Calculated properties

SnCa₂GeAs₄ [#82] / PET-MAD-S 1.6 (machine-learned potential) / lowest optical phonon frequency at Γ (imaginary shown as negative): 51.32 1/cm
Ge₁₁C [#156] / DFT (r2SCAN) / lowest optical phonon frequency at Γ (imaginary shown as negative): 42.94 1/cm
AuInSb₂ [#115] / DFT (r2SCAN) / lowest optical phonon frequency at Γ (imaginary shown as negative): 21.94 1/cm
ZnRu₂W [#225], at a pressure of 2.5 GPa / DFT-PBEsol / lowest optical phonon frequency at Γ (imaginary shown as negative): 141.5 1/cm
La₂MgY [#225] / DFT-PBEsol / lowest optical phonon frequency at Γ (imaginary shown as negative): 87.67 1/cm
MgCaGe [#129] / hybrid DFT (HSE06) / lowest optical phonon frequency at Γ (imaginary shown as negative): 111.1 1/cm
Sn5SSe3Te [R3m] / DFT-PBEsol / lowest optical phonon frequency at Γ (imaginary shown as negative): 22.35 1/cm
GeSi6C [P3m1] / DFT-PBEsol / lowest optical phonon frequency at Γ (imaginary shown as negative): 62.66 1/cm
Zn₇CdTe₈ [#156] / DFT (r2SCAN) / lowest optical phonon frequency at Γ (imaginary shown as negative): 19.22 1/cm / average lattice thermal conductivity at 300 K: 7.785 W/m-K / κL perpendicular to c at 300 K: 8.682 W/m-K / κl,avg (300 K, no isotope scattering): 8.035 W/m-K
Ba2CdCu [R3m], on the lattice of Ba2AgCu / DFT-PBEsol / lowest optical phonon frequency at Γ (imaginary shown as negative): 50.63 1/cm
CuNb [#123] / BEEF-vdW / lowest optical phonon frequency at Γ (imaginary shown as negative): 172.4 1/cm
Cd₄SbAsCl₂ [#82] / hybrid DFT (HSE06) / lowest optical phonon frequency at Γ (imaginary shown as negative): 20.13 1/cm
HgCu₂GeS₂Se₂ [#42] / DFT-PBEsol / lowest optical phonon frequency at Γ (imaginary shown as negative): 35.00 1/cm / average lattice thermal conductivity at 300 K: 1.907 W/m-K / κl,avg (300 K, no isotope scattering): 1.917 W/m-K
Ag₃Zr₂ [#129], (100) biaxial strain, ε = -1% / DFT-PBEsol / lowest optical phonon frequency at Γ (imaginary shown as negative): 55.63 1/cm
CuMgKSe₂ [#13], at a pressure of 4 GPa / DFT-PBEsol (remark: doubtful: two programs disagree under PBEsol) / lowest optical phonon frequency at Γ (imaginary shown as negative): -53.37 1/cm
MgCdS2 [P3m1], -2% uniaxial strain along [1-100] / CHGNet 0.3.0+D3(BJ) (machine-learned potential) / lowest optical phonon frequency at Γ (imaginary shown as negative): 31.21 1/cm
CuPd₂Zn [#225] / AM05 / lowest optical phonon frequency at Γ (imaginary shown as negative): 163.1 1/cm
VAg₂PO₆ [#12], (010) biaxial strain, ε = -2% / DFT-PBEsol / lowest optical phonon frequency at Γ (imaginary shown as negative): 13.15 1/cm / ε∞ (isotropic average): 5.576 / long-wavelength refractive index n∞ averaged over polarisation directions: 2.361
GaPtZr [#194] / PET-OMat-S (machine-learned potential) / lowest optical phonon frequency at Γ (imaginary shown as negative): 35.83 1/cm
ScYC [#10] / DFT-PBEsol / lowest optical phonon frequency at Γ (imaginary shown as negative): 129.5 1/cm
Ga₃BAsSb₂P [#6] / PET-OMAD-S (machine-learned potential) / lowest optical phonon frequency at Γ (imaginary shown as negative): 49.56 1/cm
Mg₃O₂Se [#71] / SevenNet-0 (machine-learned potential) / lowest optical phonon frequency at Γ (imaginary shown as negative): -202.2 1/cm
Ba4PI4Br [C2/m] / DFT (r2SCAN) / lowest optical phonon frequency at Γ (imaginary shown as negative): 18.50 1/cm / ε∞ (isotropic average): 3.775 / long-wavelength refractive index n∞ averaged over polarisation directions: 1.943
MgHf3N4 [Pm-3m] / BEEF-vdW / lowest optical phonon frequency at Γ (imaginary shown as negative): 134.8 1/cm
AuGeAs [#160] / DFT (r2SCAN) / lowest optical phonon frequency at Γ (imaginary shown as negative): 72.38 1/cm / ε∞ (isotropic average): 11.82 / long-wavelength refractive index n∞ averaged over polarisation directions: 3.438
ZnCdHg₂O₄ [#121] / PET-OMat-S (machine-learned potential) / lowest optical phonon frequency at Γ (imaginary shown as negative): 42.73 1/cm
InSc₂ZnN [#123], with the lattice vectors of MgSc₂InN / N12 / lowest optical phonon frequency at Γ (imaginary shown as negative): 57.29 1/cm
Ca3SeC3 [P-6m2], -2.25% uniaxial strain along [0001], other dimensions held / B3LYP / lowest optical phonon frequency at Γ (imaginary shown as negative): 82.86 1/cm
Pt₂CaBaO₆ [#38] / DFT-PBEsol / lowest optical phonon frequency at Γ (imaginary shown as negative): 87.68 1/cm
In2AlN3 [P63mc] / DFT-PBEsol / lowest optical phonon frequency at Γ (imaginary shown as negative): 52.12 1/cm / average lattice thermal conductivity at 300 K: 54.97 W/m-K / κL perpendicular to c at 300 K: 63.13 W/m-K / κph ∥ c at 300 K: 38.64 W/m-K / κl,avg (300 K, no isotope scattering): 55.38 W/m-K
SiGe₇ [#115], uniaxial strain ε = -2% along [110] / DFT-PBEsol / lowest optical phonon frequency at Γ (imaginary shown as negative): 66.45 1/cm
SnCeO₄ [#123] / rVV10+U+SOC / lowest optical phonon frequency at Γ (imaginary shown as negative): -245.5 1/cm